DFT results

Q: What does DFT (PBEsol) give for CuGe2P3 (Imm2) (remark: without LO-TO splitting)?
A: The maximum zone-center phonon frequency (no LO-TO splitting) is 394 cm⁻¹.

Q: What does AM05 give for cubic trilithium antimonide ([110]–[001] shear strain: +1.2%) (remark: without LO-TO splitting)?
A: The maximum zone-center phonon frequency (no LO-TO splitting) is 373 cm⁻¹.

Q: What does SevenNet-0 (machine-learned potential) give for Cu2MgSiS3Se (Cm) (remark: without LO-TO splitting)?
A: The maximum zone-center phonon frequency (no LO-TO splitting) is 444 cm⁻¹.

Q: What does r2SCAN meta-GGA give for ZnCd3S3Te (Pm) (-0.5% (010) biaxial strain) (remark: without LO-TO splitting)?
A: The maximum zone-center phonon frequency (no LO-TO splitting) is 300 cm⁻¹.